Calculated properties

With AM05, we obtain for ordered InAs₀.₇₅P₀.₂₅ in P4̄3m, #215 (+2.25% axial strain in the [001] direction) a volume of 28.2 Å³/atom.
Calculations on Al₄As₃PO₁₆ in I4̄, #82 (+1.5% axial strain in the [001] direction) with PET-MAD-S 1.6 (machine-learned potential) yield a volume of 16.2 Å³/atom.
Calculations on ordered W₀.₂₅Mo₀.₇₅N in P6̄m2, #187 with PET-OMat-S (machine-learned potential) yield a volume of 10.1 Å³/atom.
With DFT (PBE), we obtain for TaVN2 in P-6 a volume of 10.5 Å³/atom.